Calculated properties

Task: estimate the GGA-PBEsol result for ZnMg₃Cd₂S₂Se₄ [P1, No. 1].
Answer: electron effective mass 0.16 m_e

Q: What does DFT-LDA give for SnZnF₆ [Fm3̄m, No. 225]?
A: The electron effective mass is 0.45 m_e.

Q: What does r²SCAN give for Rb2LiRhBr6 [P-3m1]?
A: The electron effective mass is 1.10 m_e.

Q: What does r²SCAN give for BaLi₂P₂ [I4/mmm, No. 139]?
A: The electron effective mass is 0.41 m_e.

Task: estimate the r²SCAN result for Sr₄Br₇Cl [P4̄3m, No. 215].
Answer: electron effective mass 0.33 m_e

Q: What does r2SCAN+rVV10 give for CaB2O4 [Cccm]?
A: The electron effective mass is 1.17 m_e.

Q: What does HSE give for Al₃GaSbAs₃ [Pmm2, No. 25]?
A: The electron effective mass is 0.20 m_e.

Q: What does r²SCAN give for La3Au3SbP2H3 [R3]?
A: The electron effective mass is 0.23 m_e.

Q: What does r²SCAN give for MgBaS₂ [Cmcm, No. 63]?
A: The electron effective mass is 0.49 m_e.

Q: What does r²SCAN give for HfRbCsBr₆ [I4̄, No. 82] (remark: doubtful)?
A: The electron effective mass is 1.58 m_e.

Task: estimate the r2SCAN+D3(BJ) result for PtGe₃S₄Se₂Te₂ [P1, No. 1].
Answer: electron effective mass 0.46 m_e

Q: What does rVV10 give for SiBiS₃ [P3̄1m, No. 162]?
A: The electron effective mass is 0.40 m_e.

Q: What does r2SCAN+D3(BJ)-ATM give for Cd4STe3 [Pmm2]?
A: The electron effective mass is 0.10 m_e.

Task: estimate the GLLB-SC result for PbZnHg2S4 [I-42m].
Answer: electron effective mass 0.33 m_e

Q: What does r2SCAN+D3(BJ) give for CsRbSe2 [Pmc21]?
A: The electron effective mass is 1.18 m_e.

Task: estimate the r2SCAN+rVV10 result for Cu₂TeI₅Br [P1, No. 1].
Answer: electron effective mass 0.49 m_e

Q: What does GGA-PBEsol give for AuMgCsSe₂ [Cmme, No. 67]?
A: The electron effective mass is 0.37 m_e.

Q: What does DFT-LDA give for CdCa₂I₂Br₄ [C2/m, No. 12]?
A: The electron effective mass is 0.33 m_e.

Q: What does HSE06+D3(BJ) give for BiAsTe₂S [P2/m, No. 10]?
A: The electron effective mass is 0.09 m_e.

Task: estimate the WC result for Pb₂F₂ClBr [P4mm, No. 99].
Answer: electron effective mass 0.42 m_e

Task: estimate the r2SCAN+D3(BJ)-ATM result for K₆OTe₂ [Fm3̄m, No. 225].
Answer: electron effective mass 0.34 m_e

Q: What does HSE give for Ba2HFCl2 [P-4m2]?
A: The electron effective mass is 0.56 m_e.

Q: What does r²SCAN give for Li₂GeSe₃ [Imm2, No. 44]?
A: The electron effective mass is 0.36 m_e.

Q: What does LMBJ give for Ag₂SiS₃ [Cmc2₁, No. 36]?
A: The electron effective mass is 0.34 m_e.

Task: estimate the TASK result for BiMg₂CaAs [P3m1, No. 156].
Answer: electron effective mass 0.43 m_e

Q: What does GGA-PBEsol give for Ga₂BaO₄ [Fd3̄m, No. 227]?
A: The electron effective mass is 0.28 m_e.

Q: What does GGA-PBEsol give for Au₂Rb₂SeS₃ [Amm2, No. 38]?
A: The electron effective mass is 0.66 m_e.

Q: What does TASK give for AlGaAsSb [P3m1, No. 156]?
A: The electron effective mass is 0.10 m_e.

Task: estimate the GGA-PBEsol result for BiAg₅Ba₂Se₆ [C2/m, No. 12].
Answer: electron effective mass 0.44 m_e

Q: What does GGA-PBEsol give for ZnSrBaTeO₆ [Cm, No. 8]?
A: The electron effective mass is 0.31 m_e.

Q: What does r²SCAN give for LiAu2BiCl6 [R-3]?
A: The electron effective mass is 0.60 m_e.

Q: What does rSCAN give for K₃H₂Br [P3̄m1, No. 164]?
A: The electron effective mass is 0.49 m_e.